DFT results

hydroxylated (101) face of α-cristobalite SiO2 with 4.9 OH nm⁻² present as single silanols, band of the Si-O stretch of OH bonded to Si (mixed with the bend of OH bonded to Si; motion of the slab's own bonds; 5 modes per cell) at the reacting site before the step O-SiMe3* + HfCl4 → O-HfCl3* + SiMe3Cl (earlier: SiMe3(NMe2) binds at O-H and loses NMe2 as HNMe2), 1.6 nm² cell
functional: rev-vdW-DF2
remark: such values missed their lab check in r2SCAN+rVV10
harmonic wavenumber (intensity-weighted mean): 895 cm-1